Computed values

| formula | space group | case | method | remark | result |
|---|---|---|---|---|---|
| LiUN2 | I41/amd | (001) surface, 11.0 Å film | r2SCAN | - | VBM depth below vacuum 2.04 eV |
| (100) ZrAg2 surface | I4/mmm, tetragonal | t_film = 5.3 Å | r2SCAN | doubtful | DOS within ~0.2 eV of EF 0.731 states/eV per atom |
| (100) MgMnSi surface | P4/nmm, tetragonal | t_film = 3.8 Å | HSEsol | - | DOS within ~0.2 eV of EF 0.279 states/eV per atom; DOS spin polarization near EF 41.26 % |
| Cd2ZnS3 | Cm, monoclinic | neutral Zn vacancy defect (VZn) (site 2 of 2), 36-atom cell, μi = μi(pure element) | PBEsol+D3(BJ) | doubtful: it includes the strain energy of another functional's geometry | formation energy 4.21 eV |